Simulation summary

At the PBEsol ΔSCF on r²SCAN+rVV10 geometries level, a surface O atom (bonded to H and 2 Al, and to Al of the adsorbate; donating 2 H bonds to O; 0.1 Å above the adsorbate-free surface's top heavy atom) beside the adsorbed product of the step O-AlMe2* + H2O → O-AlMe(OH)* + CH4 (earlier: AlMe3 monomer binds at O-H and loses Me as CH4) on hydroxylated α-Al2O3(0001) surface with 15.3 bridging OH groups per nm² (coverage 0.73 per nm²) (remark: its lab check passed, but had no case like this; the product may have lower forms) shows an EB(O 1s) (adsorbate-free surface E_vac = 0, calibrated to one experimental line) of 536.17 eV and an O 1s core-level shift with respect to the substrate line of 1.83 eV. At the r²SCAN ΔSCF on r²SCAN+rVV10 geometries level, a surface O atom (bonded to Si, and to C of the adsorbate; 1.8 Å below the adsorbate-free surface's top heavy atom) beside reacted CoCp(CO)2 (inserted into a surface Si-O bond) on dried a-SiO2 with strained, exposed Si atoms and 1.4 free OH groups per nm² (coverage 0.69 per nm²) (remark: its lab check passed, but had no case like this; one small patch, and a learned potential made the glass; the surface is metastable, as it has a lower form; other products may be lower) shows an EB(O 1s) (adsorbate-free surface E_vac = 0, calibrated to one experimental line) of 538.22 eV, an O 1s core-level shift with respect to the substrate line of 0.06 eV, an initial-state O 1s chemical shift referenced to the substrate signal of 0.69 eV and an O 1s XPS shift due to final-state effects, measured from the substrate's own peak of -0.63 eV. According to r²SCAN ΔSCF on r²SCAN+rVV10 geometries, a surface O atom (bonded to 3 Hf, and to Hf of the adsorbate; 1.1 Å below the adsorbate-free surface's top heavy atom) beside the adsorbed product of the step O-HfI3* + H2O → O-HfI2(OH)* + HI (earlier: HfI4 binds at O-H and loses I as HI) on hydroxylated m-HfO2(-111) slab with 2.3 singly coordinated and 2.3 bridge-bonded OH groups per nm² of surface (coverage 0.76 per nm²) (remark: its lab check passed, but had no case like this; the product may have lower forms) has an EB(O 1s) (adsorbate-free surface E_vac = 0, calibrated to one experimental line) of 535.49 eV, an O 1s core-level shift with respect to the substrate line of 0.29 eV, an initial-state O 1s chemical shift referenced to the substrate signal of 0.29 eV and an O 1s XPS shift due to final-state effects, measured from the substrate's own peak of 0.00 eV.